crystal	case	functional	remark	result
InGaZnO4 in the amorphous phase	In atom (bonded to 5 O; to 6 O without the defect; 2.38 Å from the defect) at an O vacancy holding one H (charge +1; as H on metal; the missing O was bonded to 3 In and 1 Zn; nearest metals Zn at 1.8 Å, In at 2.1 Å, In at 2.4 Å, In at 2.5 Å and Ga at 3.6 Å)	LAK on r2SCAN geometries	such values missed their lab check, which had only other elements; a learned potential made the glass	¹¹⁵In quadrupolar coupling constant C_Q 270 MHz
amorphous In-Ga-Zn oxide (In:Ga:Zn = 4:1:1)	In atom (bonded to 5 O at 2.04 to 2.30 Å), defect-free, quenched sample 2	HSE06 on r2SCAN geometries	such values missed their lab check, which had only other elements; a learned potential made the glass	¹¹⁵In quadrupolar coupling constant C_Q 357 MHz
amorphous InGaZnO_x (In/Ga/Zn molar ratio 10/1/1)	In atom (bonded to 6 O; 3.80 Å from the defect) at an O vacancy (charge +2; the missing O was bonded to 3 In and 1 Zn; nearest metals Zn at 2.1 Å, In at 2.2 Å, In at 2.3 Å, In at 2.3 Å and Ga at 3.4 Å)	r²SCAN	such values missed their lab check, which had only other elements; a learned potential made the glass	¹¹⁵In quadrupolar coupling constant C_Q 214 MHz; η (EFG) 0.61
amorphous InGaZnO_x (In/Ga/Zn molar ratio 3/1/2)	In atom (neighbours O at 2.18, 2.18, 2.23, 2.25, 2.25 and 2.32 Å; nearest metal Ga at 3.05 Å; 2.59 Å from the defect) at interstitial H (charge +1; as a hydroxyl; nearest metals In at 2.6 Å, In at 2.6 Å, In at 2.7 Å, In at 3.1 Å and In at 3.3 Å)	LAK on r2SCAN geometries	such values missed their lab check, which had only other elements; a learned potential made the glass	¹¹⁵In quadrupolar coupling constant C_Q 118 MHz; η (EFG) 0.60
amorphous In-Ga-O with In:Ga = 1:1	In atom (with a share of the trapped electrons; neighbours O at 2.09, 2.19, 2.29 and 2.38 Å; nearest metal In at 2.87 Å; 1.55 Å from the defect) at an O vacancy (charge 0; the missing O was bonded to 2 In and 1 Ga; nearest metals In at 1.6 Å, In at 1.8 Å, Ga at 2.2 Å, Ga at 3.6 Å and Ga at 3.7 Å)	HSE06 on r2SCAN geometries	such values missed their lab check, which had only other elements; a learned potential made the glass	¹¹⁵In quadrupolar coupling constant C_Q -288 MHz; η (EFG) 0.42
amorphous InGaZnO_x (In/Ga/Zn molar ratio 4/2/3)	In atom (bonded to 6 O at 2.09 to 2.26 Å), defect-free, quenched sample 1	r²SCAN	such values missed their lab check, which had only other elements; a learned potential made the glass	¹¹⁵In quadrupolar coupling constant C_Q -66 MHz; η (EFG) 0.72
amorphous In-Ga-Zn oxide (In:Ga:Zn = 2:1:1)	In atom (neighbours O at 2.03, 2.06, 2.23, 2.29, 2.31 and 2.35 Å; nearest metal Zn at 2.99 Å; 2.68 Å from the defect) at interstitial H (charge +1; as a hydroxyl; nearest metals In at 2.7 Å, In at 2.7 Å, In at 2.8 Å, In at 3.2 Å and Ga at 3.4 Å)	HSE06 on r2SCAN geometries	such values missed their lab check, which had only other elements; a learned potential made the glass	¹¹⁵In quadrupolar coupling constant C_Q -282 MHz; η (EFG) 0.85
amorphous InGaZnO_x (In/Ga/Zn molar ratio 5/1/3)	In atom (neighbours O at 2.04, 2.12, 2.23 and 2.28 Å; H at 1.86 Å; nearest metal Zn at 3.09 Å; 1.86 Å from the defect) at an O vacancy holding two H (charge 0; as two H on metals; the missing O was bonded to 3 In and 1 Zn; nearest metals In at 1.9 Å, In at 2.5 Å, In at 2.5 Å, Zn at 2.6 Å and In at 3.6 Å)	LAK on r2SCAN geometries	such values missed their lab check, which had only other elements; a learned potential made the glass	¹¹⁵In quadrupolar coupling constant C_Q -246 MHz; η (EFG) 0.35
In2O3 in the amorphous phase	In atom (bonded to 6 O; 2.70 Å from the defect) at interstitial H (charge +1; as a hydroxyl; nearest metals In at 2.5 Å, In at 2.5 Å, In at 2.6 Å, In at 2.7 Å and In at 2.8 Å)	r²SCAN	such values missed their lab check, which had only other elements; a learned potential made the glass	¹¹⁵In quadrupolar coupling constant C_Q 211 MHz; η (EFG) 0.08